{"compound": "tetragonal Li2AcAlO4", "space_group": "I-42m", "method": "DFT-r2SCAN", "distance to the next valence band [eV]": 0.00}
{"compound": "RbCdB3O6", "space_group": "C2/c", "method": "DFT-r2SCAN", "distance to the next valence band [eV]": 0.00}
{"compound": "monoclinic CaNb10O18", "space_group": "Pc", "method": "DFT-r2SCAN", "distance to the next valence band [eV]": 0.07}
{"compound": "tetragonal LaCuOSe", "space_group": "P4/nmm", "method": "DFT-r2SCAN", "distance to the next valence band [eV]": 0.00}
{"compound": "Lu4(Te4O10)(SO4)4", "space_group": "P-1", "method": "DFT-r2SCAN", "distance to the next valence band [eV]": 0.02}
{"compound": "trigonal ZnRe2O8", "space_group": "P-3m1", "method": "r2SCAN+rVV10", "distance to the next valence band [eV]": 0.00}
{"compound": "triclinic C9H7NaO7", "space_group": "P-1", "method": "r2SCAN+rVV10", "distance to the next valence band [eV]": 0.10}
{"compound": "orthorhombic KSrPO4", "space_group": "Pnma", "method": "DFT-r2SCAN", "distance to the next valence band [eV]": 0.00}
{"compound": "tetragonal Sr4CaS5", "space_group": "I4/mmm", "method": "r2SCAN+rVV10", "distance to the next valence band [eV]": 0.00}
{"compound": "rhombohedral BaCa2(AsO4)2", "space_group": "R-3", "method": "DFT-r2SCAN", "distance to the next valence band [eV]": 0.00}
{"compound": "monoclinic CaAlPaO5", "space_group": "C2/c", "method": "DFT-r2SCAN", "distance to the next valence band [eV]": 0.00}
{"compound": "orthorhombic CsAg2Br3", "space_group": "Cmcm", "method": "r2SCAN+rVV10", "distance to the next valence band [eV]": 0.02}
{"compound": "monoclinic C17H13ClO2", "space_group": "P2_1", "method": "r2SCAN+rVV10", "distance to the next valence band [eV]": 0.00}
{"compound": "Sr2SnS3", "space_group": "C2/c", "method": "r2SCAN+rVV10", "distance to the next valence band [eV]": 0.00}
{"compound": "rhombohedral AcHAt2", "space_group": "R3m", "method": "r2SCAN+rVV10", "distance to the next valence band [eV]": 0.05}
{"compound": "tetragonal Cd2GeS4", "space_group": "I-42m", "method": "r2SCAN+rVV10", "distance to the next valence band [eV]": 0.47}
{"compound": "trigonal ZnBeTe2", "space_group": "P3m1", "method": "r2SCAN+rVV10", "distance to the next valence band [eV]": 0.00}
{"compound": "monoclinic La4N2Se3", "space_group": "C2/c", "method": "r2SCAN+rVV10", "distance to the next valence band [eV]": 0.01}
{"compound": "tetragonal IrIn2Ga", "space_group": "I4_1/amd", "method": "DFT-r2SCAN", "distance to the next valence band [eV]": 0.00}
{"compound": "orthorhombic PoO(SeO3)", "space_group": "Ima2", "method": "DFT-r2SCAN", "distance to the next valence band [eV]": 0.06}
{"compound": "tetragonal Li2TeO4", "space_group": "P4_122", "method": "DFT-r2SCAN", "distance to the next valence band [eV]": 0.00}
{"compound": "CsCdP3O9", "space_group": "Pnma", "method": "DFT-r2SCAN", "distance to the next valence band [eV]": 0.00}
{"compound": "trigonal Ba3SrTa2O9", "space_group": "P-3m1", "method": "DFT-r2SCAN", "distance to the next valence band [eV]": 0.00}
{"compound": "α-LiGaO2", "space_group": "R-3m", "method": "DFT-r2SCAN", "distance to the next valence band [eV]": 0.11}
{"compound": "monoclinic YInTe2", "space_group": "C2/m", "method": "r2SCAN+rVV10", "distance to the next valence band [eV]": 0.57}
{"compound": "In6SnTe10", "space_group": "C2", "method": "r2SCAN+rVV10", "distance to the next valence band [eV]": 0.14}
{"compound": "monoclinic BaP4O11", "space_group": "P2_1/c", "method": "DFT-r2SCAN", "distance to the next valence band [eV]": 0.00}
{"compound": "triclinic C8H36N4O16P4", "space_group": "P-1", "method": "r2SCAN+rVV10", "distance to the next valence band [eV]": 0.07}
{"compound": "Li3Cu3Ta2S8", "space_group": "I222", "method": "DFT-r2SCAN", "distance to the next valence band [eV]": 0.09}
{"compound": "K2ThGe2O6", "space_group": "C2/m", "method": "DFT-r2SCAN", "distance to the next valence band [eV]": 1.10}
{"compound": "monoclinic La2InN3", "space_group": "C2/c", "method": "DFT-r2SCAN", "distance to the next valence band [eV]": 0.00}
{"compound": "monoclinic C12H2F8N2S4", "space_group": "P2_1/c", "method": "r2SCAN+rVV10", "distance to the next valence band [eV]": 0.00}